[Ru(C<sub>2</sub>H<sub>7</sub>NO)(H<sub>2</sub>O)<sub>4</sub>]³⁺ dissolved in water, octahedral, doublet, ligand bound by 1 alcohol OH and 1 amine N, protonated at coordinated alcohol O; ligand, in any protonation state: ethanolamine | B3LYP-D4/C-PCM with 12 explicit outer waters | mean bond length from Ru to the ligand's alcohol OH: 2.039 Å | mean bond length from Ru to the ligand's amine N: 2.082 Å | mean bond length from Ru to water: 2.065 Å | number of hydrogen bonds donated to the outer waters: 11 | number of hydrogen bonds accepted from the outer waters: 1